Calculated properties

ScAl3N4 (space group R3m), +1.5% biaxial strain in the (0001) plane, other dimensions held | r2SCAN meta-GGA (remark: without LO-TO splitting) | highest-frequency Γ mode without LO–TO splitting 811 cm⁻¹
FeGa2S4 (space group #111), constrained to the FeGa2Se4 lattice | r2SCAN meta-GGA (remark: without LO-TO splitting) | highest-frequency Γ mode without LO–TO splitting 307 cm⁻¹